V3As2O9 (P4bm), neutral As vacancy by r2SCAN+U -> change in net magnetic moment per vacancy 1 Bohr magnetons
CsBa7Zr8O24 (Pm-3m, no. 221), neutral vacancy on the O sublattice by r2SCAN -> change in net magnetic moment per vacancy 0.00 Bohr magnetons
ordered MgSiAs1.5P0.5 (C2, no. 5), neutral vacancy on the Mg sublattice by r2SCAN -> change in net magnetic moment per vacancy 1.99 Bohr magnetons
Tl4RhRu3O14 (R-3m, no. 166), neutral vacancy on the O sublattice by r2SCAN -> change in net magnetic moment per vacancy -0.01 Bohr magnetons
Na2TlInS4 (P2/m), neutral In vacancy by r2SCAN -> change in net magnetic moment per vacancy 0.00 Bohr magnetons
MnFe5Si4 (Cmcm), neutral Fe vacancy by r2SCAN -> change in net magnetic moment per vacancy -0.72 Bohr magnetons
CaMgMo6S8 (P1, no. 1), neutral vacancy on the S sublattice by r2SCAN+rVV10 -> change in net magnetic moment per vacancy 0.00 Bohr magnetons
Ta9O21(AsO4) (I-4), neutral O vacancy by r2SCAN -> change in net magnetic moment per vacancy 0.00 Bohr magnetons
MnTi3N4 (P4/mmm, no. 123), neutral vacancy on the N sublattice by r2SCAN -> change in net magnetic moment per vacancy 0.00 Bohr magnetons
Eu4Hf13N21 (C2/m), neutral N vacancy by PBEsol -> change in net magnetic moment per vacancy 2.68 Bohr magnetons
ordered Cd0.25Zn0.75Te (I-42m, no. 121), neutral vacancy on the Te sublattice by r2SCAN+rVV10 -> change in net magnetic moment per vacancy 0.00 Bohr magnetons
FeNi5Rh2 (I4/mmm, no. 139), neutral vacancy on the Fe sublattice by r2SCAN -> change in net magnetic moment per vacancy -2.95 Bohr magnetons
NiAlO(AsO4) (P-1, no. 2), neutral vacancy on the O sublattice by r2SCAN+U -> change in net magnetic moment per vacancy 0.00 Bohr magnetons
Sb7O6F3 (R3m, no. 160), neutral vacancy on the Sb sublattice by r2SCAN+rVV10 -> change in net magnetic moment per vacancy 1 Bohr magnetons
K8Sr8Sn8HCl39 (P1, no. 1), neutral vacancy on the Sn sublattice by r2SCAN+rVV10 -> change in net magnetic moment per vacancy 0.00 Bohr magnetons
chromium antimony triselenide (Pnma, no. 62), neutral vacancy on the Sb sublattice by r2SCAN+rVV10 -> change in net magnetic moment per vacancy -1 Bohr magnetons
Tl3Sc5O12 (R-3), neutral O vacancy by r2SCAN -> change in net magnetic moment per vacancy 0.00 Bohr magnetons
RuSi2O6 (P42/mnm, no. 136), neutral vacancy on the O sublattice by r2SCAN -> change in net magnetic moment per vacancy 0.06 Bohr magnetons
ordered CaHf0.5Ti0.5O3 (P21/c, no. 14), neutral vacancy on the O sublattice by r2SCAN -> change in net magnetic moment per vacancy 0.00 Bohr magnetons
FePd6 (C2/m, no. 12), neutral vacancy on the Fe sublattice by r2SCAN -> change in net magnetic moment per vacancy -3.04 Bohr magnetons
Cs2CoTe3O12 (R-3m, no. 166), neutral vacancy on the O sublattice by r2SCAN+U -> change in net magnetic moment per vacancy 0.00 Bohr magnetons
La4Sc4PS10Cl (P1, no. 1), neutral vacancy on the Sc sublattice by r2SCAN -> change in net magnetic moment per vacancy 1 Bohr magnetons
HfCuAu (P4/nmm, no. 129), neutral vacancy on the Cu sublattice by r2SCAN -> change in net magnetic moment per vacancy -0.16 Bohr magnetons
La2Ni3PdSb4 (P-4m2, no. 115), neutral vacancy on the Ni sublattice by r2SCAN -> change in net magnetic moment per vacancy 0.00 Bohr magnetons
Be4ThN4 (P4/nbm), neutral N vacancy by r2SCAN -> change in net magnetic moment per vacancy 1 Bohr magnetons
YHfN2 (R-3m, no. 166), neutral vacancy on the N sublattice by r2SCAN -> change in net magnetic moment per vacancy 0.00 Bohr magnetons
MnTa3O6 (Immm, no. 71), neutral vacancy on the O sublattice by r2SCAN -> change in net magnetic moment per vacancy 0.32 Bohr magnetons
ScHfZn4 (F-43m, no. 216), neutral vacancy on the Hf sublattice by r2SCAN -> change in net magnetic moment per vacancy -2.11 Bohr magnetons
Pd2PtSe3 (P42/mbc, no. 135), neutral vacancy on the Se sublattice by r2SCAN -> change in net magnetic moment per vacancy 0.00 Bohr magnetons
Y2CdSe4 (Imma, no. 74), neutral vacancy on the Se sublattice by r2SCAN+rVV10 -> change in net magnetic moment per vacancy 0.00 Bohr magnetons
Ba2Sr6YbS9 (P-31m, no. 162), neutral vacancy on the S sublattice by r2SCAN+rVV10 -> change in net magnetic moment per vacancy 0.25 Bohr magnetons
WGaB (Cmcm, no. 63), neutral vacancy on the Ga sublattice by r2SCAN -> change in net magnetic moment per vacancy 0.00 Bohr magnetons